DFT results

## clean Rh(111), surface Rh atom (bonded to 9 Rh, and to N of the adsorbate; 0.1 Å above the adsorbate-free surface's top heavy atom; one of 2 alike) beside the adsorbed product of the step NMe2* → MeN=CH2* + H* (earlier: NMe2 is adsorbed alone), θ = 1.01 nm⁻²
PBEsol ΔSCF on r2SCAN+rVV10 geometries results
remark: its lab check passed, but had no case like this; the product may have lower forms
core-level Rh 3d5/2 binding energy (from the Fermi level, calibrated to one measured line): 307.17 eV
core-level Rh 3d5/2 binding-energy shift (relative to the substrate's own line): -0.05 eV